Computed values

With DFT (PBEsol), we obtain for La3AuAl3Si2 (space group P-62m) an elastic constant C33 of 156.1 GPa, an elastic constant C44 of 72.97 GPa, a Poisson's ratio (Hill average) of 0.311, a longitudinal speed of sound in a polycrystal of 4.475 km/s, a transverse speed of sound in a polycrystal of 2.345 km/s and an elastic Debye temperature of 279.1 K.
Calculations on Ti₂PtGe₂ (space group P4/mbm) with HSE06 hybrid DFT yield an elastic constant C33 of 207.7 GPa, an elastic constant C44 of 100.5 GPa, a highest zone-centre vibration of the computed cell of 321.9 cm⁻¹, a Poisson's ratio (Hill average) of 0.294, a longitudinal speed of sound in a polycrystal of 5.452 km/s and a transverse speed of sound in a polycrystal of 2.946 km/s.